First-principles data

At the transition-state theory on r2SCAN+rVV10 level, the reaction [C6H5N]H* + SiH(NMe2)3 → [C6H5N]SiH(NMe2)2* + HNMe2 (SiH(NMe2)3 = tris(dimethylamino)silane) at a full inhibitor layer of aniline (bound by aniline → C6H6N* + ½ H2; 1.9 per nm²) on pristine Ru(0001) (1.57 nm² slab cell, gas phase at 10 Pa) (remark: not checked against measurements; with estimated vibrations) shows a log10 of the forward prefactor in s⁻¹ at 250 °C, with the adsorbed state as the initial state of 10.4 and a base-10 logarithm of the unimolecular rate constant from the adsorbed state in s⁻¹ at 250 °C of 0.9.

At the transition-state theory on r2SCAN+rVV10 level, the reaction HfCl4 → HfCl3* + Cl* at a full inhibitor layer of pyridine (bound by pyridine → C5H4N* + ½ H2; 4.7 per nm²) on pristine W(110) (1.48 nm² slab cell, gas phase at 10 Pa) (remark: not checked against measurements; the inhibitors move aside, over an unknown barrier; with estimated vibrations) shows a log10 of the forward prefactor in s⁻¹ at 250 °C, with the adsorbed state as the initial state of 13.1.

According to transition-state theory on r2SCAN+rVV10, the reaction O-[C3H9Si]* + MoO2Cl2 → O-MoO2Cl* + [C3H9Si]Cl at a full inhibitor layer of (dimethylamino)trimethylsilane (bound by SiMe3(NMe2) + H* → SiC3H9* + C2H7N; 3.0 per nm²), less one molecule per cell, on hydroxylated monoclinic ZrO2(-111), with 4.5 bridging OH per nm² (1.33 nm² cell, gas at 10 Pa) (remark: not checked against measurements; with estimated vibrations) has a log10 of the forward prefactor in s⁻¹ at 400 °C, with the adsorbed state as the initial state of 13.2 and a base-10 logarithm of the unimolecular rate constant from the adsorbed state in s⁻¹ at 400 °C of 3.0.

At the transition-state theory on r2SCAN+rVV10 level, the reaction Et2S → C4H9S* + H* (by C-H scission, on the surface's metal atoms; Et2S = diethyl sulfide) on clean TiN(100) surface (1.16 nm² slab cell, gas phase at 10 Pa) (remark: this method missed its lab check on sticking probabilities; with estimated vibrations) shows a log10 of the forward prefactor in s⁻¹ at 250 °C, with the adsorbed state as the initial state of 14.3 and a base-10 logarithm of the unimolecular rate constant from the adsorbed state in s⁻¹ at 250 °C of -0.4.

At the transition-state theory on r2SCAN+rVV10 level, the reaction Mo(CO)6 → Mo(CO)5* + CO at a full inhibitor layer of 2,2,6,6-tetramethyl-3,5-heptanedione (enol) (bound by Hthd + NH2* → C11H19O2* + NH3; 1.7 per nm²) on a-Si3N4 surface bearing 4.3 NH2 groups and 4.3 NH groups per nm² (1.16 nm² slab cell, gas phase at 10 Pa) (remark: not checked against measurements; from a constrained structure, not a true saddle; its edge-sharing tetrahedra may be unusually reactive; one patch of a glass that a learned potential made; the slab has a lower form; with estimated vibrations) shows a log10 of the forward prefactor in s⁻¹ at 250 °C, with the adsorbed state as the initial state of 12.2 and a base-10 logarithm of the unimolecular rate constant from the adsorbed state in s⁻¹ at 250 °C of -40.9.

According to transition-state theory on r2SCAN+rVV10, the reaction Ru(tmm)(CO)3 → C7H5O3Ru* + H* (by C-H scission; Ru(tmm)(CO)3 = tricarbonyl(trimethylenemethane)ruthenium) at a full inhibitor layer of (dimethylamino)trimethylsilane (bound by SiMe3(NMe2) → SiC5H14N* + ½ H2; 2.0 per nm²) on pristine Mo(110) (1.54 nm² slab cell, gas phase at 10 Pa) (remark: not checked against measurements; from a constrained structure, not a true saddle; its electronic state is in doubt; the top may be a constrained point on the way into the layer; with estimated vibrations) has a log10 of the forward prefactor in s⁻¹ at 250 °C, with the adsorbed state as the initial state of 12.1 and a base-10 logarithm of the unimolecular rate constant from the adsorbed state in s⁻¹ at 250 °C of 7.3.

At the transition-state theory on r2SCAN+rVV10 level, the reaction Ru(tmm)(CO)3 → Ru(tmm)(CO)2* + CO (Ru(tmm)(CO)3 = tricarbonyl(trimethylenemethane)ruthenium) at a full inhibitor layer of acetylacetone (enol) (bound by Hacac + OH* → C5H7O2* + H2O; 2.0 per nm²) on amorphous TiO2 with 4.1×10¹⁴ OH/cm² (1.46 nm² slab cell, gas phase at 10 Pa) (remark: not checked against measurements; an unconfirmed saddle; one patch of a glass that a learned potential made; with estimated vibrations) shows a log10 of the forward prefactor in s⁻¹ at 250 °C, with the adsorbed state as the initial state of 12.7 and a base-10 logarithm of the unimolecular rate constant from the adsorbed state in s⁻¹ at 250 °C of -7.3.

According to transition-state theory on r2SCAN+rVV10, the reaction MoCp2H2 → MoH2(C5H5)* + C5H5* (MoCp2H2 = bis(cyclopentadienyl)dihydridomolybdenum) on pristine Cu(111) (0.88 nm² slab cell, gas phase at 10 Pa) (remark: this method missed its lab check on sticking probabilities; a higher saddle may lie on the way; the saddle covers only part of the step; with estimated vibrations) has a log10 of the forward prefactor in s⁻¹ at 250 °C, with the adsorbed state as the initial state of 13.3 and a base-10 logarithm of the unimolecular rate constant from the adsorbed state in s⁻¹ at 250 °C of 4.8.